Calculated properties

Task: estimate the DFT (PBE) result for Hf$_{2}$TiN$_{3}$ (P$\bar{3}$m1, no. 164).
Answer: average DOS within approximately ±0.4 eV of the Fermi level 0.345 states/eV per atom

Task: estimate the DFT (PBE) result for neutral P on the As site in Al$_{2}$PAs (P3m1, no. 156) (36-atom cell).
Answer: average outward displacement of the defect's nearest neighbors -0.064 Å and maximum host-atom displacement 0.068 Å